First-principles data

Calculations on the (100) face of YIr₃ [C2/m] (8.6 Å slab) with r2SCAN yield a mean distance to the nearest neighbour of 2.649 Å, a distance between the film's outermost nuclei of 7.166 Å and a shortest distance between two atoms of 2.461 Å. With PBEsol, we obtain for the (100) face of FeIr₂ [C2/m] (9.3 Å slab) (remark: not the ground state) a mean distance to the nearest neighbour of 2.521 Å, a distance between the film's outermost nuclei of 7.954 Å and a shortest distance between two atoms of 2.501 Å. With r2SCAN, we obtain for the (001) face of NaMoF₆ [Fm3̄m] (4.2 Å slab) a mean distance to the nearest neighbour of 1.928 Å, a distance between the film's outermost nuclei of 3.677 Å and a shortest distance between two atoms of 1.838 Å. With r2SCAN, we obtain for the (010) surface of Ca2Fe2Ge2N [C2/m] (5.9 Å film) a mean distance to the nearest neighbour of 2.154 Å, a distance between the film's outermost nuclei of 4.282 Å and a shortest distance between two atoms of 1.744 Å. With HSE06, we obtain for the (100) face of Cs₂Rb₂OAt₂ [I4/mmm] (8.5 Å slab) a mean distance to the nearest neighbour of 3.097 Å, a distance between the film's outermost nuclei of 5.862 Å and a shortest distance between two atoms of 2.719 Å. With PBEsol, we obtain for the (100) face of MnFeAl [P4/nmm] (5.6 Å slab) a mean distance to the nearest neighbour of 2.380 Å, a distance between the film's outermost nuclei of 4.359 Å and a shortest distance between two atoms of 2.308 Å. With r2SCAN, we obtain for the (100) face of YRhBi₂ [P4/nmm] (9.0 Å slab) a mean distance to the nearest neighbour of 2.838 Å, a distance between the film's outermost nuclei of 8.151 Å and a shortest distance between two atoms of 2.709 Å. With r2SCAN, we obtain for the (001) surface of GaO [P41212] (6.7 Å film) a mean distance to the nearest neighbour of 1.857 Å, a distance between the film's outermost nuclei of 6.249 Å and a shortest distance between two atoms of 1.802 Å. Calculations on the (110) face of HfNbTi₃C₅ [I4mm] (8.8 Å slab) with r2SCAN yield a mean distance to the nearest neighbour of 2.134 Å, a distance between the film's outermost nuclei of 6.856 Å and a shortest distance between two atoms of 2.071 Å. With r2SCAN, we obtain for the (001) surface of TaPt [Pmma] (19.9 Å film) a mean distance to the nearest neighbour of 2.766 Å, a distance between the film's outermost nuclei of 17.92 Å and a shortest distance between two atoms of 2.724 Å. With r2SCAN, we obtain for the (100) face of PdAg₄Sn [C2/m] (8.6 Å slab) a mean distance to the nearest neighbour of 2.758 Å, a distance between the film's outermost nuclei of 6.985 Å and a shortest distance between two atoms of 2.723 Å. Calculations on the (11-20) surface of Pb5STe4 [R-3m] (9.0 Å film) with HSE06 yield a mean distance to the nearest neighbour of 2.954 Å, a distance between the film's outermost nuclei of 7.231 Å and a shortest distance between two atoms of 2.729 Å. Calculations on the (110) face of zinc telluride [F4̄3m] (12.8 Å slab) with r2SCAN yield a mean distance to the nearest neighbour of 2.611 Å, a distance between the film's outermost nuclei of 11.21 Å and a shortest distance between two atoms of 2.585 Å. With r2SCAN, we obtain for the (100) face of BiTeS₂O [P4/nmm] (11.8 Å slab) a mean distance to the nearest neighbour of 2.371 Å, a distance between the film's outermost nuclei of 10.10 Å and a shortest distance between two atoms of 2.108 Å. Calculations on the (100) face of LaFeIrSi₂ [I4̄m2] (6.1 Å slab) with r2SCAN yield a mean distance to the nearest neighbour of 2.491 Å, a distance between the film's outermost nuclei of 4.401 Å and a shortest distance between two atoms of 2.317 Å. Calculations on the (100) face of BaCuAs [I4₁md] (8.8 Å slab) with r2SCAN yield a mean distance to the nearest neighbour of 2.658 Å, a distance between the film's outermost nuclei of 7.343 Å and a shortest distance between two atoms of 2.256 Å. Calculations on the (100) face of Au₃Ge₂ [P1̄] (4.9 Å slab) with PBEsol yield a mean distance to the nearest neighbour of 2.531 Å, a distance between the film's outermost nuclei of 3.534 Å and a shortest distance between two atoms of 2.498 Å. Calculations on the (112̄0) face of CdIn₄P₄Se [R3m] (8.4 Å slab) with r2SCAN yield a mean distance to the nearest neighbour of 2.524 Å, a distance between the film's outermost nuclei of 6.878 Å and a shortest distance between two atoms of 2.484 Å. Calculations on a (100) thin film of cobalt distannide (thickness ~13 Å, Sc replacing the outermost Sn atoms) with PBEsol yield a mean distance to the nearest neighbour of 2.511 Å, a height between the outermost atoms of 11.34 Å and a distance from a replaced site to the nearest atom of the rest of the film of 2.376 Å. Calculations on the (001) face of La₄Ag₂O [I4/mmm] (15.1 Å slab) with r2SCAN yield a mean distance to the nearest neighbour of 2.693 Å, a distance between the film's outermost nuclei of 12.60 Å and a shortest distance between two atoms of 2.423 Å. With r2SCAN, we obtain for the (110) face of VMo [Pm3̄m] (8.6 Å slab) a mean distance to the nearest neighbour of 2.587 Å, a distance between the film's outermost nuclei of 6.450 Å and a shortest distance between two atoms of 2.553 Å. With r2SCAN, we obtain for the (010) face of CsVSSe₂ [P1̄] (13.1 Å slab) a mean distance to the nearest neighbour of 2.536 Å, a distance between the film's outermost nuclei of 12.17 Å and a shortest distance between two atoms of 2.197 Å. Calculations on the (110) face of Ti₅Mn₄Co [P4/mmm] (8.3 Å slab) with r2SCAN (remark: doubtful) yield a mean distance to the nearest neighbour of 2.562 Å, a distance between the film's outermost nuclei of 6.866 Å and a shortest distance between two atoms of 2.412 Å. With HSE06+D3, we obtain for an ultrathin sheet of Hf₃S₂Se₂Te₂ [C2] (1 monolayer) a mean distance to the nearest neighbour of 2.633 Å, a height between the outermost atoms of 3.689 Å, a lattice constant a of 6.539 Å and a lattice constant b of 11.30 Å.